1. Mg2CdSn3O6 (Cm), +6.75% shear strain between [100] and [010]: r2SCAN+D3(BJ) harmonic average of the effective mass of holes over crystal directions 0.895 m0, E_strain 1.979 meV per atom, stress in shear 0.577 GPa
2. orthorhombic C2Cl4N3P (Cmcm), at 6 GPa: PET-MAD-S 1.6+D3(BJ) (machine-learned potential) atomic volume 16 Å3/atom